crystal  case  method  remark  result
N_O defect near the interface between amorphous Al2O3 and the amorphous In3GaZn2O8 beneath it  0.1 Å into the amorphous In3GaZn2O8 from interface 1, at a site bonded to 1 Al + 1 Ga + 1 In, Fermi level at the VBM of amorphous In3GaZn2O8, against N2 molecules and O2 molecules  HSE06  one site in one model; includes a wider rearrangement of the stack; not converged with the cell's size; its depth differs with its charge; not checked against measurements  ΔEf, charge state +5 -5.01 eV
Mo(NH3)P(PF3)4 adsorbed on Mo/N-terminated β-Mo2N(001)  -  rev-vdW-DF2  this method missed its lab check  formation energy with Mo(s), HF(g), PH3(g), NH3(g) and H2(g) as reference species -12.07 eV
amorphous indium tantalum oxide (In:Ta = 5:1 in atomic ratio) with interstitial hydrogen  averaged over sites, EF = CBM, ½H2 reference  HSE06  a learned potential made the glass; not checked against measurements; single trapped electrons weren't searched, and may be lower in hybrids; some of its traps are shallow in r2SCAN, and may ionise in a larger cell  ΔEf (charge -1) 0.44 eV
SiCl3OCH(CH2N(CH3)2)(CH3) adsorbed on Ni/Si-terminated NiSi(010) (axes b < a < c)  -  RPBE//rev-vdW-DF2  the same calculation in rev-vdW-DF2 missed its lab check; the surface itself rearranges; may include a sideways shift of the top layer, which this method favours  formation energy (against CH4(g), NH3(g), H2O(g), SiH4(g), HCl(g) and H2(g)) 2.87 eV
c-C(CH2CH3)(SiCl2)CHCHCHCH on CoSi2(110) with mixed Co/Si termination  -  optB88-vdW//rev-vdW-DF2  the same calculation in rev-vdW-DF2 missed its lab check  formation energy referenced to gas-phase CH4, SiH4, HCl and H2 3.62 eV
atomic H on H-precovered (15.4 nm⁻²) Co/Si-terminated CoSi(100)  1.17 nm² of surface per periodic cell  rev-vdW-DF2  this method missed its lab check on clean surfaces  reaction energy of formation from gaseous H2 0.03 eV; adsorption energy relative to that on the clean surface (positive = destabilized) 0.25 eV
RhCl2 adsorbed on the Rh (100) facet  -  rev-vdW-DF2  this method missed its lab check  formation energy E_f with respect to solid rhodium and gaseous HCl and H2 -1.86 eV
N_O defect near the interface between amorphous HfO2 and the amorphous In3GaZn2O8 beneath it  0.5 Å into the amorphous In3GaZn2O8 from interface 1, at a site bonded to 1 Ga + 1 Hf + 1 Zn, Fermi level at the VBM of amorphous In3GaZn2O8, against N2 molecules and O2 molecules  r2SCAN  one site in one model; not checked against measurements  ΔEf, charge state +1 4.71 eV; ΔEf, charge state 0 4.85 eV
CH2CHCH2 adsorbed on Si-terminated IrSi(011) (axes b < a < c) precovered with 15.3 Si per nm²  1.57 nm² of surface per periodic cell  rev-vdW-DF2  this method missed its lab check on clean surfaces; the surface itself rearranges; an adsorbed state may be short-lived; the layer is metastable  formation energy w.r.t. CH4(g) + H2(g) 1.82 eV; adsorption energy relative to that on the clean surface (positive = destabilized) -0.04 eV
Cl-for-O substitution in amorphous In-Zn oxide with 2 In to every 1 Zn  site mean, EF set to the CBM, μ values = ½E(Cl2) and ½E(O2)  HSE06 (relaxed in HSE06)  a learned potential made the glass; not checked against measurements; some sites trap no further electrons  ΔEf (charge +1) 0.91 eV
H at an interstitial site near the interface between the WSe2 monolayer and its amorphous HfO2 overlayer  0.3 Å into the monolayer WSe2 from interface 1, bonded to 1 O at charge +1, bonded to 1 Hf at charge -1, Fermi level at the VBM of monolayer WSe2, against H2 molecules  HISS  one site in one model; not checked against measurements  ΔEf, charge state +1 -1.48 eV; ΔEf, charge state -1 1.93 eV
atomic H adsorbed on Si-terminated NiSi2(111) precovered with 2.6 Si per nm²  1.15 nm² cell  r2SCAN+rVV10//rev-vdW-DF2  the same calculation in rev-vdW-DF2 missed its lab check on clean surfaces  reaction energy of formation from gaseous H2 -0.51 eV; adsorption energy relative to that on the clean surface (positive = destabilized) -0.10 eV
Ru(PF3)3 adsorbed on Al/Ru-terminated RuAl(110)  -  r2SCAN+rVV10//rev-vdW-DF2  the same calculation in rev-vdW-DF2 missed its lab check; the slab's lower magnetic state isn't used  energy of formation from Ru(s), HF(g), PH3(g) and H2(g) -8.55 eV
missing O atom near the SiO2-on-4H-SiC interface on the polar faces (model 3)  1.1 Å into the amorphous SiO2 from interface 1, the Si face, (0001), of 4H-SiC against SiO2, at a site bonded to 2 Si, Fermi level at the VBM of 4H-SiC, against O2 molecules  r2SCAN  one site in one model; not checked against measurements  ΔEf, charge state +2 5.74 eV; ΔEf, charge state +1 6.00 eV; ΔEf, charge state 0 6.19 eV; ΔEf, charge state -1 9.24 eV
AlH(CH3) adsorbed on Al-terminated Al3Ti(110) precovered with 3.6 N(CH3)2 per nm²  1.4 nm² cell  rev-vdW-DF2  this method missed its lab check on clean surfaces; the layer rearranges into a higher form than its reference, and a lower one may exist  energy of formation from Al(s) and CH4(g) -0.28 eV; adsorption energy relative to that on the clean surface (positive = destabilized) -0.10 eV
CH3CHOH* on CH2CHCH2-precovered Ir(111), 2.9 CH2CHCH2 nm⁻²  1.03 nm² of surface per periodic cell  r2SCAN+rVV10//rev-vdW-DF2  the same calculation in rev-vdW-DF2 missed its lab check on clean surfaces  reaction energy to form it from the gases CH4, H2O and H2 1.39 eV; adsorption energy relative to that on the clean surface (positive = destabilized) 0.28 eV